compound	system	theory	remark	²⁷Al quadrupolar coupling constant [MHz]	∫(ρ↑ − ρ↓) dV over the atom's Voronoi cell [electrons]
sapphire (Al2O3)	defect pair of an interstitial hydrogen atom and carbon on the aluminum site (H_{i}–C_{Al}), charge -1, spin 1/2, about C1 symmetry, nucleus: Al with 6 O at 1.84 to 2.13 Å, 3.08 Å from the atom with the most spin	DD-PBE0 on HSE06 geometries	this charge is never the stable one	5.23	0.004
2H-AlN	phosphorus on the nitrogen site (P_{N}), charge +1, spin 1/2, about C3v symmetry, nucleus: Al with 3 N at 1.85 Å and 1 P at 2.42 Å, 2.42 Å from the atom with the most spin	DD-PBE0 on HSE06 geometries	-	20.0	0.075